Calculated properties

[r²SCAN+rVV10] α-cristobalite SiO2(101) surface with 4.9 single silanol groups per nm², band of the rock of CH3 bonded to N (the 4th highest in wavenumber of 5 such; 4 modes per cell) at the reacting site after the step O-H* + SiMe2(NMe2)2 → O-SiMe(NMe2)2* + CH4, 1.6 nm² surface cell (remark: the product may have lower forms): share of the assigned vibration in the band = 77 %